DFT-HSE06 run on M'-YTaO4 [P2/c], Ru substituting for Ta, 1 in 4 (remark: doubtful: it includes the strain energy of another functional's geometry) finished: substitutional energy = 7.82 eV
DFT-PBEsol run on Pd20Te7 [R-3], Cu substituting for Pd (site 3 of 4), 1 in 20 finished: substitutional energy = 0.53 eV
OFR2 run on MoPt3 [P4/mmm, tetragonal], point defect Mn_Mo, 1 in 9 (remark: doubtful: it includes the strain energy of another functional's geometry) finished: substitutional energy = 0.13 eV
DFT-PBEsol run on Hg3Zn3SeTe5 [Pm, monoclinic], point defect Cu_Hg (site 3 of 3), 1 in 6 finished: substitutional energy = 0.41 eV
DFT-r2SCAN run on ZrTiAs2 [P63mc, hexagonal], point defect Mo_Ti, 1 in 8 finished: substitutional energy = 2.27 eV
DFT-PBEsol run on LaCN2F [Cmcm, orthorhombic], point defect Ti_La, 1 in 6 finished: substitutional energy = 4.27 eV
DFT-PBEsol run on Ti5Al2C3 MAX phase, point defect Ge_Al, 1 in 8 finished: substitutional energy = -0.72 eV
HSE06+D3(BJ) run on TaSn2S4Se2 [P-3m1], Al substituting for Sn, 1 in 8 (remark: doubtful: it includes the strain energy of another functional's geometry) finished: substitutional energy = -1.01 eV
DFT-PBEsol run on stannite-type Cu2CdSnTe4, point defect Ir_Cd, 1 in 4 finished: substitutional energy = 1.89 eV
DFT-r2SCAN run on Ta5NbRh2 [P-4m2, tetragonal], point defect W_Nb, 1 in 4 finished: substitutional energy = 0.52 eV
SCAN run on orthorhombic MgGeN2 [Pna21], Si substituting for Ge, 1 in 8 (remark: doubtful: it includes the strain energy of another functional's geometry) finished: substitutional energy = -2.60 eV
SOGGA run on TaNi9Zn2 [P4/mmm, tetragonal], point defect Mg_Zn, 1 in 8 (remark: doubtful: it includes the strain energy of another functional's geometry) finished: substitutional energy = 0.38 eV
DFT-PBEsol run on AuSbTe2 [Cmmm, orthorhombic], point defect I_Te, 1 in 16 finished: substitutional energy = 0.22 eV
HSE06+D3(BJ) run on 4Hb-TaS2 [P63/mmc], Sb substituting for S (site 1 of 2), 1 in 24 finished: substitutional energy = 2.19 eV
DFT-PBEsol run on rock-salt lead selenide, point defect Mo_Pb, 1 in 16 (remark: doubtful) finished: substitutional energy = 2.49 eV
DFT-r2SCAN run on MgCdSSe [P4/mmm, tetragonal], point defect Zn_Mg, 1 in 8 (remark: doubtful: it includes the strain energy of another functional's geometry) finished: substitutional energy = 1.90 eV
DFT (LDA) run on Sc2TiN3 [I4/mmm, tetragonal], point defect B_N (next to 5 Sc and 1 Ti), 1 in 15 (remark: doubtful: it includes the strain energy of another functional's geometry) finished: substitutional energy = 5.37 eV
DFT-HSE06 run on SnSi10C [Pm, monoclinic], point defect Al_Si (site 10 of 10), 1 in 40 (remark: doubtful: it includes the strain energy of another functional's geometry) finished: substitutional energy = 0.87 eV
DFT-PBEsol run on ruthenium diboride [Pmmn, orthorhombic], point defect W_Ru, 1 in 8 finished: substitutional energy = -0.24 eV
DFT (LDA) run on CsKO2 [C2/c, monoclinic], point defect Ca_K, 1 in 8 (remark: doubtful: it includes the strain energy of another functional's geometry) finished: substitutional energy = -0.29 eV
DFT-r2SCAN run on Fe5Pt4Pd [P2/m, monoclinic], point defect Cr_Fe (next to 4 Fe, 2 Pd and 6 Pt), 1 in 20 finished: substitutional energy = 0.40 eV
DFT (LDA) run on Ca2AgSi3 [Fmmm, orthorhombic], point defect Sn_Si (site 2 of 2), 1 in 12 (remark: doubtful: it includes the strain energy of another functional's geometry) finished: substitutional energy = 0.50 eV
DFT-HSE06 run on zirconium diboride [P-3m1, trigonal], point defect Y_Zr, 1 in 18 (remark: doubtful: it includes the strain energy of another functional's geometry) finished: substitutional energy = 1.37 eV
optB88-vdW run on monoclinic InVO4 [C2/m], Ag substituting for In (site 2 of 2), 1 in 4 (remark: doubtful: it includes the strain energy of another functional's geometry) finished: substitutional energy = 5.04 eV